Pd2In (Pnma), J ∥ [100] on (011), single crystal, Fuchs-Sondheimer-type diffuse surfaces with p = 0; r²SCAN + a Boltzmann size-effect model (remark: not checked against measurements; its bulk resistivity comes from a calculation that missed its lab check); square-wire resistivity at 295 K and 5 nm linewidth 85.5 uOhm cm; square-wire resistivity at 295 K and 10 nm linewidth 54.4 uOhm cm; square-wire resistivity at 295 K and 20 nm linewidth 38.3 uOhm cm
Ca2Pt2Cd (Immm), (001) top surface, current along [100], single crystal with fully diffuse surfaces; r²SCAN + a Boltzmann size-effect model (remark: not checked against measurements; its bulk resistivity comes from a calculation that missed its lab check); square-wire resistivity at 295 K and 5 nm linewidth 26.4 uOhm cm; square-wire resistivity at 295 K and 10 nm linewidth 17.4 uOhm cm; square-wire resistivity at 295 K and 20 nm linewidth 12.9 uOhm cm
YCoGe2 (Cmcm), Fuchs–Sondheimer p = 0, no grain-boundary scattering, averaged over orientations; RPBE + a Boltzmann size-effect model (remark: not checked against measurements; its bulk resistivity comes from a calculation that missed its lab check); square-wire resistivity at 295 K and 5 nm linewidth 76.2 uOhm cm; square-wire resistivity at 295 K and 10 nm linewidth 55.1 uOhm cm; square-wire resistivity at 295 K and 20 nm linewidth 44.8 uOhm cm; square-wire resistivity at 295 K and 50 nm linewidth 39.1 uOhm cm